Au₂InGa₂ intermetallic, thin film exposing the (0001) face, about 13 Å thick (on the ordered crystal's own axes), with Ge for the outermost Ga; DFT-PBEsol; nearest-neighbor distance averaged over all atoms 2.617 Å; separation of the outermost nuclei along the surface normal 10.60 Å; first-neighbor distance from a substitutional site to the film's host atoms 2.523 Å
ordered Ge₀.₂₅Si₀.₇₅C (space group #156), B_C center (site 4 of 4), 1 in 16; PET-OMAD-S (machine-learned potential); energy of substitution 1.83 eV